When neutral lithium on the aluminum site (Li_Al) in Li2PtAl (F-43m) (64-atom simulation cell, with respect to the elemental phases) is calculated with HSE (remark: doubtful: it includes the strain energy of another functional's geometry), the formation energy is 1.08 eV.
We ran r²SCAN on ordered In0.2Al0.8As0.2Sb0.8 (11-20) (R3m) (8.7 Å slab) and found that its electron affinity is 4.01 eV.
When In substituting for Hg in MnHgTe2 (R-3m) (1 in 7) is calculated with HSE, the net spin moment of the cell is 23.75 μB and the largest spin moment on one atom is 4.087 μB.
When ZrRh6Ge4 (P-6m2) is calculated with GGA-PBEsol, the density of states within about 0.4 eV of the Fermi level is 0.474 states/eV per atom.